HSE06 on r2SCAN+rVV10 geometries run on freestanding (001)-oriented brookite (Pbca) TiO2 film 3 cation layers thick, indexed on a 9.2 × 5.4 × 5.1 Å cell, bare (remark: not checked against measurements; these methods wrongly put other TiO2 phases below rutile) finished: E_rel of the parent bulk (ref. bulk rutile, P42/mnm) = -41.7 meV per cation